* YAlN2 (space group R-3m), (11-20) surface plane, film thickness 6.4 Å: DFT-LDA (remark: doubtful: it includes the strain energy of another functional's geometry) surface energy σ 1.91 J/m^2
* SnGeO4 (space group P-421m), (100) surface, 4.7 Å film: PBE+D3(BJ) (remark: doubtful: it includes the strain energy of another functional's geometry) surface energy σ 1.06 J/m^2